* diamond-cubic germanium: GGA-PBE (remark: doubtful: the k-mesh, or the interpolation on it, may be too coarse) Hill-averaged shear modulus G_H 39.31 GPa, E_Hill 97.25 GPa, elastic stiffness coefficient c11 101.3 GPa, elastic stiffness coefficient c12 41.74 GPa, elastic stiffness coefficient c44 47.34 GPa, polycrystalline Poisson's ratio ν (Hill average) 0.237 [measured: shear modulus = 52 GPa (diamond cubic, 300 K, square root of c44(c11-c12)/2 from single-crystal constants), Young's modulus = 128 GPa, C11 = 129 GPa (diamond), C12 = 47.7 GPa (300 K), C44 = 67.7 GPa (diamond, single crystal, 300 K), Poisson's ratio = 0.279]
* ordered MgBr₀.₅Cl₁.₅ (space group C2/m), 2D slab, 1L nanosheet: PBE+D3(BJ) cleaving energy 0.19 J/m²
* ordered GeSe₀.₅Te₀.₅ (010) (space group Cm), 12.1 Å slab: WC (remark: doubtful: it includes the strain energy of another functional's geometry) γ_surf 0.46 J/m²
* HfOS (hafnium oxysulfide) (space group P2₁3), (001) facet, 8.4 Å slab: MACE-MPA-0 (machine-learned potential) γ_surf 1.38 J/m²
* HfSe₄V (space group P2/m): PBE+D3(BJ) mean spacing of neighbouring layers 5.922 Å
* ordered Hg₀.₆Zn₀.₄Se₀.₂Te₀.₈ (space group Cm), neutral Te-site vacancy (VTe) (site 4 of 4), 30-atom supercell: GGA-PBEsol average outward movement of the atoms coordinating the defect site -0.180 Å, largest atomic shift in the host crystal 0.862 Å
* AlGaO₄Zn (space group Imma): GGA-PBE enthalpy of formation -2.22 eV per atom
* Mg3Sn (space group Pm-3m), (111) surface, 5.1 Å film: revPBE+D3(BJ) (remark: doubtful: it includes the strain energy of another functional's geometry) γ_surf 0.97 J/m²
* BiO₂Rb (001) (space group C2/c), 12.6 Å slab: r2SCAN+D3(BJ) calculated lowest direct band-gap energy E_dir 2.299 eV
* MnNiO₆Ti₂ (space group R3), Cu-for-Ni substitution (CuNi), 1 of 4 replaced: r²SCAN calculated largest spacing between adjacent energy levels near the Fermi level 1.048 eV, calculated energy gap between occupied and unoccupied states 0.000 eV
* MgZn4Se5 (space group Cm): PET-OMAD-S (machine-learned potential) average volume per atom 23.1 Å3/atom
* TiVP2Te6 (space group C2): LDA magnetic moment per atom 0.18 Bohr magnetons per atom
* O₇Si₂SnZn (space group C2), Ge-for-Si substitution (GeSi), 1 of 6 replaced: GGA-PBEsol lattice parameter a 6.557 Å, b 8.373 Å, lattice parameter c 4.748 Å, average nearest-neighbor distance at the 4-coordinate dopant site 1.762 Å, ΔV/V (per-atom volumes) 1.411 %
* IrO₄W (100) (space group Cmmm), 9.8 Å slab: GGA-PBE (remark: doubtful: it includes the strain energy of another functional's geometry) γ_surf 1.74 J/m²
* Mo2Se3Te (space group Pmm2): SevenNet-l3i5+D3(BJ) (machine-learned potential) enthalpy of formation -0.58 eV per atom
* ordered MgTe₀.₂₅Se₀.₇₅ (112̄0) (space group R3m), 6.5 Å slab: HSE E_vac − E_CBM 3.11 eV
* SeSnTe (112̄0) (space group P3m1), 10.3 Å slab: GGA-PBE work function φ 4.77 eV
* ordered Ga₀.₅Al₁.₅O₃ (112̄0) (space group R3̄), 9.7 Å slab: GGA-PBE ionization potential 7.38 eV
* LiMg₁₄Sn (space group Amm2), neutral Li-on-Mg antisite defect (LiMg) (site 7 of 7), supercell size: 32 atoms, reference: pure elements: PW91 (remark: doubtful: it includes the strain energy of another functional's geometry) E_f -0.24 eV
* AgHfRbTe₃ (010) (space group P2₁/m), 4.2 Å slab: GGA-PBE ionization potential 5.18 eV
* Cd2PbBr6, sheet: PET-OMAD-S (machine-learned potential) average in-plane Young's modulus of the sheet 19.70 N/m
* Li2LuCl5 (space group I4/m), (100) surface, 12.1 Å film: RPBE ionization potential 7.03 eV
* tetragonal tin(II) oxide, 2D slab, 2 monolayers: LDA ionization potential 4.79 eV [measured: SnO (P4/nmm): ionisation energy = 4.65 eV (film, p-type, measured in air, photoelectron spectroscopy in air)]
* ordered Ge₀.₂₅Si₀.₇₅ (space group P3m1), As-for-Ge substitution (AsGe) (next to 1 Ge and 3 Si), 1 of 9 replaced: TPSS (remark: doubtful) total spin magnetic moment of the cell 0.436 μB, largest local spin magnetic moment μ_spin 0.025 μB
* Al₂B₂N₃P (space group P3m1): GGA-PBE average volume per atom 10.0 Å3/atom
* rhombohedral Sb (space group R-3m), (0001) surface, 11.0 Å film: GGA-PBEsol (remark: doubtful: the k-mesh, or the interpolation on it, may be too coarse) N(E) within ~0.2 eV of E_F 0.076 states/eV per atom
* WMoC (space group P3m1): PET-OMAD-S (machine-learned potential) bulk elastic modulus 284 GPa
* ordered In₀.₂Ga₀.₆Al₀.₂As (space group Cm), Fe-for-Ga substitution (FeGa) (site 2 of 3), 1 of 9 replaced: GGA-PBE lattice parameter a 7.127 Å, b 4.117 Å, lattice parameter c 16.97 Å, average nearest-neighbor distance at the 4-coordinate dopant site 2.417 Å, ΔV/V (per-atom volumes) -0.760 %
* CsCl-type rhodium aluminide: PET-OMAD-S (machine-learned potential) average volume per atom 13.1 Å3/atom
* TiMoSeTe3 (space group P3m1), Sb substituting for Te (site 1 of 3), 1 in 12: rev-vdW-DF2 N(E) within ~0.4 eV of E_F 0.494 states/eV per atom
* HfZrSe6 (space group Pm): PBE+D3(BJ) average volume per atom 22.9 Å3/atom
* B2PN, sheet: GGA-PBEsol average in-plane Young's modulus of the sheet 177.1 N/m